Calculated properties

W_Ga-H complex near the a-SiO2/a-InGaZnO4 interface (distance from interface 1 into the amorphous InGaZnO4: 0.3 Å) was studied in r2SCAN (remark: one site in one model; the passivant doesn't stay bonded at the defect; its depth differs with its charge; not checked against measurements), where its energy required to remove the H atom to a free neutral atom at fixed defect charge +3 equals 3.67 eV, its energy required to remove the H atom to a free neutral atom at fixed defect charge +2 equals 3.14 eV and its hydrogen binding energy (positive when bound, relative to the free atom) for EF at the bottom of the conduction band of amorphous InGaZnO4 equals 3.29 eV.